Simulation summary

compound & symmetry & method & magnetization M [μB/atom] \\
\hline
UCuGe & P-6m2, hexagonal & PBEsol+SOC & 0.68 \\